Computed values

Fe4CoGa2 (space group No. 166) by PBEsol → lattice parameter along the a axis 3.988 Å, cell parameter along the c axis 17.40 Å, theoretical density 8.768 g cm⁻³, nearest-neighbor distance averaged over all atoms 2.401 Å, minimum interatomic distance 2.330 Å
NbC (niobium monocarbide) (space group No. 194) by r2SCAN → lattice parameter along the a axis 3.151 Å, cell parameter along the c axis 15.68 Å
Ag5Al3 (space group No. 107) by r2SCAN → lattice parameter along the a axis 4.055 Å, cell parameter along the c axis 16.11 Å
Sc8Hf2Zr (space group P-1), Nb substituting for Sc (next to 2 Hf, 9 Sc and 1 Zr), 1 in 24 by r2SCAN → lattice parameter along the a axis 4.534 Å, unit-cell parameter b 7.214 Å, cell parameter along the c axis 8.594 Å, mean dopant-site bond length (CN = 12) 3.179 Å, change in cell volume per atom -1.199 %
scheelite-type calcium molybdate, Ru(Mo) defect, 1 in 4 by r2SCAN → lattice parameter along the a axis 5.228 Å, cell parameter along the c axis 11.42 Å, mean dopant-site bond length (CN = 4) 1.781 Å, change in cell volume per atom -0.080 %
NiAl2 (space group No. 139), In(Al) defect (10-fold site), 1 in 20 by r2SCAN → lattice parameter along the a axis 4.017 Å, cell parameter along the c axis 11.25 Å, mean dopant-site bond length (CN = 10) 2.760 Å, change in cell volume per atom 1.593 %
MnZnSnO4 (space group Imma) by PBEsol → lattice parameter along the a axis 5.979 Å, unit-cell parameter b 6.302 Å, cell parameter along the c axis 8.867 Å
Al8Si (space group I4/mmm) by r2SCAN → lattice parameter along the a axis 8.445 Å, cell parameter along the c axis 3.949 Å
NbSnS3Se (space group No. 156), Bi(Sn) defect (next to 6 S), 1 in 6 by r2SCAN+D3(BJ) → lattice parameter along the a axis 3.579 Å, cell parameter along the c axis 23.96 Å, mean dopant-site bond length (CN = 6) 2.686 Å, change in cell volume per atom 1.213 %
NbWS2Se2 (space group No. 8), P(S) defect (site 3 of 4), 1 in 8 by r2SCAN+D3(BJ) → lattice parameter along the a axis 25.81 Å, unit-cell parameter b 3.329 Å, cell parameter along the c axis 5.761 Å, mean dopant-site bond length (CN = 3) 2.405 Å, change in cell volume per atom 0.363 %
Ta3V3Rh2 (space group No. 155) by r2SCAN → lattice parameter along the a axis 6.997 Å, cell parameter along the c axis 8.613 Å
Ba2AgGa3 (space group No. 69) by r2SCAN → lattice parameter along the a axis 9.084 Å, unit-cell parameter b 9.806 Å, cell parameter along the c axis 15.76 Å
ZnB4O7 (zinc tetraborate) (space group No. 63), Ge(B) defect (site 1 of 2), 1 in 16 by r2SCAN → lattice parameter along the a axis 10.89 Å, unit-cell parameter b 6.528 Å, cell parameter along the c axis 5.334 Å, mean dopant-site bond length (CN = 4) 1.852 Å, change in cell volume per atom 4.324 %
TiCoGe (space group P31m), Si substituting for Ge (next to 6 Co and 3 Ti), 1 in 9 by PBEsol → lattice parameter along the a axis 6.080 Å, cell parameter along the c axis 3.704 Å, mean dopant-site bond length (CN = 9) 2.406 Å, change in cell volume per atom -0.602 %
bcc niobium metal by r2SCAN → lattice parameter along the a axis 3.305 Å [lab value: a = 3.29 Å (bcc, 298 K)]
Fe5Co2Ni (space group No. 6) by r2SCAN → lattice parameter along the a axis 2.458 Å, unit-cell parameter b 4.001 Å, cell parameter along the c axis 9.326 Å
Sr2AgGa (space group No. 123) by r2SCAN → lattice parameter along the a axis 3.842 Å, cell parameter along the c axis 8.010 Å
BeCu2SiTe4 (space group No. 121) by r2SCAN → lattice parameter along the a axis 5.810 Å, cell parameter along the c axis 11.90 Å
Cs2SnBrI3 (space group No. 71) by r2SCAN → lattice parameter along the a axis 5.837 Å, unit-cell parameter b 6.161 Å, cell parameter along the c axis 19.42 Å
GeSc2Te4 (space group No. 160) by r2SCAN+rVV10 → lattice parameter along the a axis 4.089 Å, cell parameter along the c axis 42.66 Å
Hf2SnSe5Te (space group Cm) by r2SCAN+D3(BJ) → lattice parameter along the a axis 14.49 Å, unit-cell parameter b 3.819 Å, cell parameter along the c axis 9.152 Å
LaPd9In2 (space group P4/mmm), Ga substituting for In, 1 in 4 by r2SCAN → lattice parameter along the a axis 4.108 Å, cell parameter along the c axis 11.85 Å, mean dopant-site bond length (CN = 12) 2.785 Å, change in cell volume per atom -1.242 %
Fe2Pt3 (space group No. 43) by PBEsol → lattice parameter along the a axis 9.218 Å, unit-cell parameter b 12.94 Å, cell parameter along the c axis 4.698 Å, theoretical density 16.52 g cm⁻³, nearest-neighbor distance averaged over all atoms 2.546 Å, minimum interatomic distance 2.532 Å
K2CoF2Br2 (space group No. 12) by r2SCAN → lattice parameter along the a axis 12.58 Å, unit-cell parameter b 3.992 Å, cell parameter along the c axis 7.364 Å, cell angle beta (conventional cell) 121.6 °
BeSiSb2 (space group I-42d), Ga substituting for Si, 1 in 8 by r2SCAN → lattice parameter along the a axis 5.811 Å, cell parameter along the c axis 11.72 Å, mean dopant-site bond length (CN = 4) 2.629 Å, change in cell volume per atom 0.159 %
Ti8Sn (space group No. 139) by r2SCAN → lattice parameter along the a axis 8.952 Å, cell parameter along the c axis 3.965 Å
ZrCuSn (space group P-6m2) by r2SCAN → lattice parameter along the a axis 4.420 Å, cell parameter along the c axis 6.668 Å
Mn3Fe4 (space group No. 146), Al(Fe) defect (site 2 of 2), 1 in 20 by r2SCAN (remark: doubtful: the cells may be in different spin or electronic states, so their differences needn't come from the stated change) → lattice parameter along the a axis 11.06 Å, cell parameter along the c axis 2.514 Å, mean dopant-site bond length (CN = 8) 2.584 Å, change in cell volume per atom 13.27 %
BaAl2S4 (barium thioaluminate) (space group No. 125) by HSE06 → lattice parameter along the a axis 7.812 Å, cell parameter along the c axis 5.913 Å
Cu2HgSiSe2Te2 (space group No. 5), Br(Te) defect, 1 in 8 by r2SCAN → lattice parameter along the a axis 12.53 Å, unit-cell parameter b 6.051 Å, cell parameter along the c axis 6.066 Å, mean dopant-site bond length (CN = 4) 3.015 Å, change in cell volume per atom 1.461 %
Sr2HfSnO6 (space group No. 87) by r2SCAN → lattice parameter along the a axis 5.717 Å, cell parameter along the c axis 8.230 Å, theoretical density 7.018 g cm⁻³, nearest-neighbor distance averaged over all atoms 2.171 Å, minimum interatomic distance 2.057 Å
tetragonal PbTiO3 (space group P4mm), Ce substituting for Ti, 25% Ce by HSE06 → lattice parameter along the a axis 3.898 Å, mean dopant-site bond length (CN = 5) 2.164 Å, change in cell volume per atom 8.671 %